First-principles data

1. MgS2O7 (magnesium pyrosulfate) [P212121]: DFT-r2SCAN density 2.52 g/cm³, energy above competing phases 27 meV/atom, cohesive energy 4.52 eV/atom
2. KFeO2 (potassium ferrite) [Pna21]: DFT-PBE calculated least direct gap 1.73 eV
3. FeMoO4 [I41md]: r2SCAN+U largest atomic moment 3.97 μB, lead of parallel spins over the best other order -105 meV per magnetic atom
4. HfNbGaC [P3m1]: DFT-PBEsol magnetic moment 0.0 μB/atom
5. ZrNi2ZnSb2 [I-42d]: DFT-PBE formation energy -0.5 eV/atom
6. D019 MoCo3: DFT-PBE magnetic moment 0.2 μB/atom
7. CeCr2Si2C [P4/mmm]: DFT-PBE bulk modulus 170 GPa
8. La3Ga [P63/mmc]: DFT-r2SCAN volume 30 Å³/atom
9. CrV4N5 [P-6m2]: DFT-PBE shear modulus 262.1 GPa, Young's modulus 625 GPa
10. LiNbO3-type magnesium titanate: DFT-r2SCAN calculated least direct gap 4.06 eV [measured: MgTiO3 (R-3): band gap 3.7 eV (298 K)]
11. SmTmO3 [Pnma]: DFT-PBE formation energy -3.5 eV/atom
12. SrMgZnN2 [P21/c]: HSEsol volume 13 Å³/atom
13. LaNiSi [I41md]: DFT-r2SCAN density 6.11 g/cm³, cohesive energy 5.15 eV/atom, states at Fermi level 0.81 per eV per atom
14. Ba2OTe [P4/nmm]: DFT-PBE magnetic moment 0.0 μB/atom
15. Sr2GeP4 [I-42d]: G0W0 from r2SCAN (with r2SCAN's spin-orbit coupling added) calculated least direct gap by G0W0 with spin-orbit coupling 1.48 eV, calculated excess of the least direct gap over the band gap by G0W0 with spin-orbit coupling 0.03 eV
16. LiCaRh2In2 [P21/m]: DFT-r2SCAN bulk modulus 58 GPa
17. Th7Os3 [P63mc]: DFT-r2SCAN bulk modulus 82 GPa
18. TlReF6 [R-3m]: DFT-r2SCAN (remark: the magnetic order is undecided) largest atomic moment 0.91 μB, magnetisation 0.18 T, lead of parallel spins over the best other order 0.0 meV per magnetic atom
19. GaSeBr [Pnma]: r2SCAN+rVV10 density 4.64 g/cm³, energy above competing phases -39 meV/atom, cohesive energy 3.24 eV/atom [measured: GaSeBr (phase not stated): density 3.96 g/cm³]
20. Ti2Co3Sn2 [R-3m]: DFT-r2SCAN density 8.01 g/cm³, energy above competing phases 18 meV/atom, cohesive energy 4.65 eV/atom, states at Fermi level 0.24 per eV per atom
21. RhPt3Zn4 [I4/mmm]: DFT-r2SCAN shear modulus 59 GPa, Young's modulus 160 GPa
22. KB5C [P4/nmm]: DFT-PBE volume 10 Å³/atom
23. KSr3NbO6 [R-3c]: DFT-r2SCAN density 4.84 g/cm³, energy above competing phases 28 meV/atom, cohesive energy 5.60 eV/atom
24. CsCrZrF7 [Amm2]: r2SCAN+U magnetic moment 0.0 μB/atom
25. alpha-LiAlSiO4 [R3]: DFT-r2SCAN formation energy -3.0 eV/atom [measured: LiAlSiO4 (phase not stated): formation enthalpy -2124.2 kJ/mol (298 K)]
26. Cu2PdCl4 [P4/mcc]: r2SCAN+rVV10 density 4.32 g/cm³, energy above competing phases 47 meV/atom, cohesive energy 3.21 eV/atom
27. FeSbO4 (iron antimonate) [I41md]: DFT-r2SCAN lead of the best altermagnetic order over the best other 50.9 meV per magnetic atom, mean altermagnetic splitting 0.193 eV, largest altermagnetic splitting 0.73 eV
28. Y4Cu7Be2Si7 [Pmm2]: DFT-PBE magnetic moment 0.0 μB/atom
29. Co3CrO4(OH)4 [P-1]: DFT-HSE06 calculated band gap 3.2 eV
30. Rb3SrLa3Se7 [R3m]: r2SCAN+rVV10 mass that the first step gives off as Se 18.0 %
31. Rb3Mg4Sb5O18 [P321]: r2SCAN+rVV10 volume 16 Å³/atom
32. RbOCN (rubidium cyanate) [Ama2]: r2SCAN+rVV10 volume 18 Å³/atom